DFT results

r²SCAN+rVV10 predicts that HfCl4 adsorbed on a full inhibitor layer of trichloro(propyl)silane (bound by Si(nPr)Cl3 → SiC3H7Cl* + 2 Cl*; 1.3 per nm²) on clean ruthenium (0001) surface (1.57 nm² cell) (remark: the inhibitors move aside, over an unknown barrier) has a d_min(Hf_molecule–Ru_surface) of 2.75 Å, a nearest-neighbor distance from the molecule's Hf to inhibitor Cl of 2.49 Å, a height of the precursor's Hf relative to the undisturbed layer's topmost non-H atom of -3.2 Å and a net Bader charge of the adsorbed molecule of -0.12 e. ωB97M-V/C-PCM//B3LYP-D4 predicts that the cleavage of the Al–O bond by aqueous OH⁻ in the Al(OH)F(H2O)-OAl(OH)2(H2O) cluster model of Al2O3 (3 further explicit waters, etchant at 1 mol/L, hydrolysis) (remark: this method missed its lab check; the change with temperature is unreliable; the metal has fewer neighbors than in many solids, so may react far more easily than its film; the metal may hold too few waters; ωB97M-V's barriers on metals are below measured ones; forms with a further bridge, which can be much lower, were left out) has a base-10 logarithm of the per-bond Eyring rate in s⁻¹ at 80 °C and an etchant concentration of 1 mol L⁻¹ of 8.4. HSE06 predicts that the (Au_Si + F_i) complex in diamond cubic silicon (charge -1, spin 1/2, about Cs symmetry, nucleus: F with 1 Si at 1.63 Å, part of the defect, 2.67 Å from the atom with the most spin) (remark: sensitive to the k-mesh; rough, as it's sensitive to the k-mesh; in a test radical the isotropic part was over 25% off the all-electron value) has a ¹⁹F principal hyperfine coupling constant (smallest in magnitude) of 55.4 MHz, a middle-magnitude ¹⁹F HFC tensor principal component of 55.5 MHz, a ¹⁹F hyperfine A-tensor eigenvalue with the largest absolute value of 81.6 MHz and a core-electron contribution A1c to the ¹⁹F Fermi contact term of -4.03 MHz. HSE06 + transition-state theory with a kT/h prefactor predicts that host O atom near the interface of a-HfO2 on a-In3GaZn2O8 (6.4 Å into the amorphous In3GaZn2O8 from interface 1, total charge +1, reaction: O-H → H on another O, sought towards the channel's middle) (remark: one path at one site in one model; an end point may not be fully relaxed; may include a change elsewhere in the stack; not checked against measurements) has a log10 of the zero-point-energy-corrected forward reaction frequency in Hz (s⁻¹) at 125 °C of 10.1 and a log10 of the zero-point-energy-corrected forward reaction frequency in Hz (s⁻¹) at 400 °C of 11.5. harmonic transition-state theory on optB88-vdW//rev-vdW-DF2 gives HCN* dissociation into CH* and N* on the Si-terminated C49-TiSi2(021) surface (a < c < b) (remark: the same calculation in rev-vdW-DF2 missed its lab check on barriers) a log10(kf/s⁻¹) at 200 °C of 5.0, a log10(kf/s⁻¹) at 300 °C of 6.4, a log10(kf/s⁻¹) at 400 °C of 7.4, a common logarithm of the rate constant of the back reaction in s⁻¹ per site, at 300 °C and unit coverages of -4.2 and a log10 of the reactive uptake coefficient per gas-surface collision at T = 300 °C of 0.0. LAK on r²SCAN geometries predicts that an O atom (bonded to 3 In; 2.77 Å from the defect) at an O vacancy holding one H (charge +1; as H on metal; the missing O was bonded to 2 In, 1 Ga and 1 Zn; nearest metals Ga at 1.8 Å, In at 2.2 Å, In at 2.3 Å, Zn at 2.4 Å and In at 3.6 Å) in InGaZnO4 quenched into the amorphous state at 270 K ps⁻¹ (remark: such values missed their lab check; a learned potential made the glass; the sign means little, as η is near 1) has a ¹⁷O quadrupole coupling constant (C_Q) of -3.86 MHz. PBEsol ΔSCF on r²SCAN geometries gives a F_O center in tetragonal rutile tin dioxide (charge +1, atom: O with 3 Sn at 2.04 to 2.11 Å and 1 F at 2.60 Å, 2.6 Å from the defect) (remark: such values missed their lab check) an O 1s XPS chemical shift relative to the defect-free host of 0.68 eV. DD-RSH-CAM predicts that an As_Hf center in hafnium oxide (space group #29) has a closest arsenic–oxygen distance, charge state +1 of 1.78 Å, a displacement of As from the lattice site in charge state +1 of 0.28 Å, a closest arsenic–oxygen distance, charge state -1 of 1.80 Å and a displacement of As from the lattice site in charge state -1 of 0.41 Å. RPBE gives a single silicon adatom on the silicon-terminated (112) face of ThSi2-structured LaSi2 (ideal cut, lowest-energy termination) (remark: the same calculation in r2SCAN missed its lab check on pure metals' adatoms; a lower path may exist; this ideal face wouldn't be stable in equilibrium) a migration energy barrier in the [-110] direction of 1.30 eV. r²SCAN ΔSCF predicts that a Sb_Si center in β-silicon nitride (space group #176) (charge -1, atom: Sb with 4 N at 2.04 to 2.53 Å, part of the defect) (remark: such values missed their lab check, which had only other elements) has a Sb 3d BE shift referenced to the antimony-on-silicon defect with charge +1 of -2.58 eV, an initial-state Sb 3d binding-energy shift with respect to the Sb_Si defect with charge +1 of -2.63 eV and a Sb 3d XPS shift due to final-state effects (referenced to antimony substituting for silicon in the +1 charge state) of 0.05 eV. r²SCAN+rVV10 predicts that a slab model of the tetragonal Hf0.5Zr0.5O2 (101) surface (P42/nmc, free-standing, 8 cation layers) (indexed on a 3.6 × 3.6 × 5.2 Å cell, Hf and Zr in alternate planes, with 4 H2O taken up on each face per 45 Å² cell) (remark: not checked against measurements) has a total energy referenced to the bulk monoclinic (P21/c) crystal and isolated H2O molecules at T = 0 K of 44.3 meV per cation and a relative energy of the parent bulk polymorph, referenced to bulk monoclinic P21/c of 94.9 meV per cation. RPBE predicts that an Al adatom on Cu(111) (remark: the same calculation in r2SCAN+rVV10 missed its lab check on barriers) has a hopping diffusion barrier E_hop along the lowest-barrier direction of 0.044 eV. rev-vdW-DF2 gives gaseous Co(C8H12P)(C8H12) (C8H12P has SMILES Cc1[p-]c(C)c(C)c1C, C8H12 has SMILES CC1=C(C)C(C)=C1C) (from the crystal with space group P21/c, 4 formula units per primitive cell) a total dipole moment μ_tot of 2.37 D, a mean Co–P bond distance of 2.272 Å and a mean Co–C bond distance of 2.020 Å. LAK on r²SCAN geometries predicts that crystalline InGaZnO4 (R3m) at a substitutional Nb doping level of 1.4×10²¹/cm³ (In-site fraction 11.1%) (crystal with Ga and Zn in separate layers, periodic array of neutral dopants, at the undoped r2SCAN lattice, site symmetry m, no spin-orbit coupling) (remark: not checked against measurements; another form is close in energy, and other methods may prefer it) has a proportion of the CBM wavefunction residing on Nb of 8.3 % and an exchange splitting of the conduction band minimum (minority minus majority spin) of 0.067 eV. PBEsol + non-self-consistent spin-orbit coupling on rescaled r²SCAN geometries predicts that a freestanding (111) thin film (t = 1.81 nm) of tantalum (space group #229) (19 atomic layers, 300 K, current along [1-21]) (remark: not checked against measurements; functionals differ widely on its moments) has a ballistic conductance per unit width at E − EF = -0.2 eV of 17.1 G₀/nm, a ballistic conductance per unit width at E − EF = -0.1 eV of 15.8 G₀/nm, a ballistic conductance per unit width at E − EF = +0.1 eV of 14.3 G₀/nm and a ballistic conductance per unit width at E − EF = +0.2 eV of 14.2 G₀/nm. r²SCAN+rVV10 predicts that a slab model of the tetragonal ZrO2 (001) surface (P42/nmc, free-standing, 5 cation layers) (indexed on a 3.6 × 3.6 × 5.2 Å cell, bare) (remark: the same calculation in HSE06 missed its lab check; the k-mesh can miss a band edge) has a bulk-referenced ionization potential (average of the two surfaces) of 8.07 eV.